At the PBEsol level, MgCd3Zn2O6 (space group Cm) shows a formation energy referenced to the C2/m phases of Mg2ZnO3 and Cd2ZnO3 of 36.80 meV/atom.